Simulation summary

| compound | symmetry | system | functional | remark | result | experimental value |
|---|---|---|---|---|---|---|
| Si2Bi3PO14 | P1 | - | MACE-MPA-0 (machine-learned potential) | - | ΔH_f -1.6 eV atom⁻¹ | - |
| β-Si3N4 | - | - | HSE06+D3(BJ) | - | theoretical energy gap 5.7 eV | Si3N4 (amorphous): band gap = 5.0 eV (298 K) |
| MoHfP2 | P-3m1 | - | SevenNet-l3i5 (machine-learned potential) | - | ΔH_f -0.9 eV atom⁻¹ | - |
| SnSi7 | P-43m | +0.5% biaxial strain in the (001) plane | AM05 | without LO-TO splitting | highest phonon wavenumber at q = 0 (without LO–TO splitting) 471 1/cm | - |
| HfOS | P2_13 | - | DFT (PBE) | - | elastic constant C44 58.93 GPa; Hill-averaged Poisson ratio 0.321; longitudinal wave velocity of the polycrystalline aggregate 5.216 km/s; isotropic aggregate V_S 2.677 km/s; Debye characteristic temperature from elastic data 358.3 K | - |
| KTiOSe | Pmm2 | - | DFT (PBE) | - | volume per atom 24 Å³ per atom | - |
| FeCoSi4 | Cmce | - | DFT (PBE) | - | volume per atom 13 Å³ per atom | - |
| Ba2YInSe5 | Cmc2_1 | -1% biaxial strain in the (001) plane | DFT (PBEsol) | - | reciprocal of the direction-averaged inverse hole effective mass 0.428 m₀; strain energy per atom 1.190 meV atom⁻¹; average of the two in-plane principal stresses (tension taken as positive) -0.637 GPa | - |
| HfTiN2 | P4/mmm | at 4 GPa | DFT (PBE) | - | volume per atom 11 Å³ per atom | - |
| Zn2PdAl | F-43m | - | PET-MAD-S 1.6 (machine-learned potential) | - | ΔH_f -0.3 eV atom⁻¹ | - |
| cubic perovskite KMnF3 | Pm-3m | - | DFT (PBE) | - | highest spin moment of any atom 4.521 Bohr magnetons | ordered moment = 5 μB (perovskite, for Mn) |
| LiMgIn2 | F-43m | at 6 GPa | DFT (PBE) | - | density of states N(E) averaged over approximately E_F ± 0.2 eV 0.458 states/eV per atom; ⟨v_F⟩ 8.989 10⁵ m/s | - |